First-principles data

Formula	Space group	Case	Functional	Electronic density of states near the Fermi level (within about 0.4 eV) [states/eV per atom]
YAg6Al4	P-6m2	neutral H interstitial, 33-atom cell	r²SCAN	0.286
orthorhombic Sc2IrInO8	Cmmm	-	MVS	0.361
trigonal Pd7Au2	P-31m	neutral missing Au atom, 27-atom host supercell	HSE06	1.069
NiAs-type TiS	-	Ru-on-Ti substitution, substituted fraction x = 1/18	PBEsol	0.611